Calculations on cadmium-site palladium in zinc-blende CdS (1 in 16) with rVV10 (remark: doubtful: it includes the strain energy of another functional's geometry) yield a substitution energy of 2.29 eV.
With PET-MAD-S 1.6 (machine-learned potential), we obtain for Pt₄Sc₅Mg (No. 123) a bulk modulus K of 91 GPa.
With DFT-PBEsol, we obtain for a (110)-oriented surface of Pd₈Mn (No. 139) (11.6 Å film) a workfunction of 5.12 eV.
Calculations on magnesium-site aluminum in MgGaScO₄ (No. 160) (1 in 4) with DFT-r2SCAN yield a computed maximum gap around the Fermi energy of 3.518 eV and a computed energy gap between occupied and unoccupied states of 0.000 eV.
Calculations on TiZr₃HfN₅ (No. 107) with vdW-DF-cx yield a DOS within ~0.4 eV of E_F of 0.361 states/eV per atom.
With DFT-r2SCAN, we obtain for nickel-site gold in Al₃NiTa₂ (No. 166) (1 in 4) a DOS within ~0.4 eV of E_F of 0.437 states/eV per atom.
Calculations on a neutral vacancy on the oxygen sublattice in Ti₆NO₂ (No. 162) (27-atom cell, from the pure elements) with DFT-r2SCAN yield an E_form of 5.70 eV.
Calculations on a neutral Ge-on-N antisite in Ca3GeN (Pm-3m) (35-atom cell) with vdW-DF3-opt2 yield a DOS within ~0.4 eV of E_F of 0.643 states/eV per atom.
With MVS, we obtain for tin-site bismuth in SnSr₂I₆ (No. 166) (1 in 4) a total magnetic moment per cell of 1.008 μB and a largest atomic spin magnetic moment of 0.422 μB.
Calculations on In₂ZnZr₃ (No. 123) with DFT (LDA) yield a DOS within ~0.2 eV of E_F of 0.743 states/eV per atom.
With HISS, we obtain for a neutral strontium-on-tellurium antisite in Ga₂SrSe₂Te₂ (No. 66) (28-atom cell) a computed energy gap between occupied and unoccupied states of 0.733 eV.
With DFT-r2SCAN, we obtain for a (101)-oriented surface of Al₂Ru₃Ti (No. 123) (11.4 Å film) a DOS within ~0.2 eV of E_F of 0.588 states/eV per atom.
Calculations on a neutral vacancy on the sulfur sublattice in SnGe₂STe₂ (No. 156) (24-atom cell, from the pure elements) with DFT-r2SCAN yield an E_form of 2.40 eV.
Calculations on ZrHfSi₄ (No. 2) with DFT-HSE06 yield a DOS within ~0.4 eV of E_F of 0.237 states/eV per atom, a highest phonon frequency at q = 0 for the cell used in the calculation of 450.2 cm⁻¹ and a formation energy referenced to the Cmcm phases of HfSi₂ and ZrSi₂ of -0.639 meV per atom.
Calculations on platinum-site molybdenum in PtS (No. 131) (25% Mo) with TPSS (remark: doubtful: the cells may differ in a second way, such as a distortion that only some of them made, so their differences needn't come from the stated change) yield a computed energy gap between occupied and unoccupied states of 0.000 eV.
With DFT-PBEsol, we obtain for titanium-site tantalum in TiCa₄N₄ (No. 2) (1 in 4) (remark: doubtful) a total magnetic moment per cell of 0.109 μB and a largest atomic spin magnetic moment of 0.009 μB.